| Formula | Space group | System | Method | Remark | Result |
|---|---|---|---|---|---|
| polar orthorhombic (Pca21) HfO2 with Be on 3.12% of the cation sites and compensating vacancies on 1.56% of the O sites | - | stress-free, one quasi-random Hf31BeO63 cell, uniform polarization reversal through the tetragonal structure | r2SCAN+rVV10 | the tetragonal structure is distorted | mean anion shift relative to the cation sublattice 0.542 Å; path-averaged effective charge of an anion -1.95 e |
| CsCl-type RhAl(110) / 4 atomic planes of rock-salt TiN(001) / CsCl-type RhAl(110) junction | - | films in order from the bottom, supercell of 7/10/7 surface cells, strained ≤ 1% to match, close-packed rows of each film at 9° then 9° to those of the film below | GGA-PBEsol | the same calculation in r2SCAN missed its lab check; an idealized interface | work of adhesion between the TiN and the upper RhAl 1.49 J m⁻² |
| am-InGaZnO4 | - | O atom (bonded to 2 In and 1 Ga; 2.88 Å from the defect) at interstitial H (charge -1; as H on metal; nearest metals Zn at 1.7 Å, In at 1.9 Å, Zn at 2.4 Å, In at 3.1 Å and Ga at 3.5 Å) | r²SCAN | not checked against measurements; a learned potential made the glass; usually not the lowest form at this charge; without the cell's charged background, about 0.2 eV higher per unit of positive charge; with the core hole its sign may differ | initial-state O 1s core-level binding energy shift relative to the O average in the defect-free film -0.42 eV; defect-induced initial-state shift in the O 1s binding energy of the same atom -0.15 eV |
| ZrCuSiAs | P4/nmm | at the r2SCAN equilibrium geometry | PBEsol + Boltzmann transport with a constant relaxation time | the same calculation in r2SCAN missed its lab check on Hall coefficients for a constant mean free path; a component's sign depends on the scattering that is assumed; so anisotropic that a polycrystal's value can lie far from the mean | 295 K ordinary Hall coeff. (low field, B along a, − for electrons, + for holes) -5.90 ×10⁻¹⁰ m³/C; ordinary Hall coefficient R0 in the low-field limit (T = 295 K, H ∥ c, negative for electrons) 3.77 ×10⁻¹⁰ m³/C; low-field ordinary Hall constant at 295 K, averaged over field directions (positive if hole-like) -2.67 ×10⁻¹⁰ m³/C |
| V_O at the 180° domain wall parallel to (010) in the polar orthorhombic Pca2₁ phase of Hf0.5Zr0.5O2 | - | with the tetragonal pattern reversed and the polar layers in register, which is locally Pbca, cations ordered in planes that alternate along c, at +1% biaxial strain across the polar axis, charge 0, defect at (0.25, 0.75, 0.25) of the non-polar parent's cell, 3-fold O site, one defect per 53 Å² of wall, wall moving with oxygen crossing the cation plane | HSE06 on r2SCAN+rVV10 geometries | not checked against measurements | energy barrier for the domain wall to step through the defect in the easier direction 0.837 eV; harder-direction activation barrier for a domain-wall step across the defect 0.883 eV; highest overall energy barrier for domain-wall motion past the defect in the easier direction 0.928 eV; maximum cumulative energy rise as the domain wall passes the defect, harder direction 0.937 eV; barrier to domain-wall motion in the defect-free reference, same wall area 0.897 eV |
| Ga on Se's site in free-standing monolayer GaSe | - | - | HSE | such values missed their lab check | donor level (+1/0) above Ev 0.64 eV; donor ionization energy (+1/0) 2.21 eV; (+1/0) transition level referenced to vacuum -5.67 eV; acceptor ionization energy (0/-1) 1.49 eV; acceptor level (0/-1) below Ec 1.35 eV; (0/-1) transition level referenced to vacuum -4.82 eV |
| layered hexagonal (held flat) AlN with Mg on 16.7% of the cation sites and Zr on 16.7% of the cation sites | - | stress-free, one quasi-random Al32Mg8Zr8N48 cell | r²SCAN | not checked against measurements | energy above the wurtzite phase 111.4 meV per formula unit |
| Cl at the Σ3 (111)[1-10] symmetric tilt grain boundary in fcc Ir | - | one solute atom per 0.77 nm² | RPBE | only its sign in r2SCAN was checked against measurements | solute-induced change in the work of separation per solute atom in the Rice-Wang model, lowest-energy site on either fracture surface (negative = embrittling) -5.75 eV |
| amorphous mixed oxide of indium, gallium and zinc in the atomic proportions 4:2:3 | - | O atom (bonded to 1 In, 1 Ga and 2 Zn; 3.69 Å from the defect) at an O vacancy (charge 0; the missing O was bonded to 3 In and 1 Zn; nearest metals In at 1.9 Å, In at 2.2 Å, Zn at 2.3 Å, In at 2.3 Å and Zn at 3.2 Å) | HSE06 on r2SCAN geometries | such values missed their lab check; a learned potential made the glass; it may ionize in a larger cell | ¹⁷O quadrupolar coupling constant C_Q -2.22 MHz |
| amorphous mixed oxide of indium, gallium and zinc in the atomic proportions 1:1:4 | - | Zn atom (bonded to 4 O; 3.31 Å from the defect) at an O vacancy holding one H (charge -1; as H on metal; the missing O was bonded to 1 Ga and 2 Zn; nearest metals Zn at 1.6 Å, Zn at 1.7 Å, Zn at 2.1 Å, Zn at 2.2 Å and Zn at 3.3 Å) | r²SCAN | not checked against measurements; a learned potential made the glass; it may ionize in a larger cell; metals trap two of the electrons, and in HSE06 such forms are almost never as stable as charge +1; includes a lasting rearrangement of the glass; without the cell's charged background, about 0.2 eV higher per unit of positive charge; with the core hole its sign may differ | initial-state Zn 1s core-level binding energy shift relative to the Zn average in the defect-free film -0.01 eV; defect-induced initial-state shift in the Zn 1s binding energy of the same atom -0.22 eV |
| gas-phase dissociative electron attachment e⁻ + ZrCp2Me2 → ZrCpMe2⁻ + Cp | - | - | PBE0-D3(BJ)//ωB97X-D3(BJ) | not checked against measurements; a ground state's spin is unsure | thermodynamic threshold (T = 0 K) 3.99 eV |
| CH3N(C)CH3/W(110) | - | - | rev-vdW-DF2 | - | shortest interfacial C–W bond, adsorbate C to surface W 2.07 Å; shortest interfacial N–W bond, adsorbate N to surface W 2.32 Å; maximum C-N bond length within the adsorbate 1.48 Å |
| gas-phase dissociative electron attachment e⁻ + VCl3(NHMe) → VCl2(NHMe) + Cl⁻ | - | - | r2SCAN-D4//ωB97X-D3(BJ) | not checked against measurements | thermodynamic threshold (T = 0 K) 0.23 eV |
| Ge_In near the a-Al2O3/bixbyite In2O3(001) interface | - | 3.7 Å inside the bixbyite In2O3 layer, measured from interface 1 | HSE | one site in one model; shallow levels aren't counted | stable charge state across the band gap of bixbyite In2O3 1 e |
| elemental rhodium | Fm-3m | unsupported 3.08-nm-thick nanosheet with (111) faces, made, 14 monolayers, 300 K, transport along [10-1], projected onto atomic spheres | r²SCAN | magnetic here, unlike the bulk, perhaps spuriously; functionals differ widely on its moments | layer-resolved ballistic conductance fraction (layer 7 from the top) 7.0 % |
| CCN_ads → C2_ads + N_ads on silicon-terminated CoSi2(111) | - | - | RPBE//rev-vdW-DF2 | not checked against measurements; the surface itself rearranges | reaction energy with each species adsorbed separately 1.12 eV |